[HISS] dangling-bond center on nitrogen bonded to two silicon atoms in the interfacial region of SiO2 on Si3N4, in the amorphous Si3N4, 4.4 Å away from interface 1 (remark: one site in one model; the same calculation in HSE06 missed its lab check): (0/-1) charge transition level above the VBM of amorphous Si3N4 = 1.84 eV